Simulation summary

1. p(2×2)-O/Ir(111) (0.25 ML, fcc hollow), Cl atom (bonded to In) of intact adsorbed InCl3, coverage 0.98 per nm²: r2SCAN+rVV10 (remark: partly dissociated, with a bond stretched by over 18%) Cl–In bond length 2.30 Å, height h above the top non-H atom of the adsorbate-free slab 3.2 Å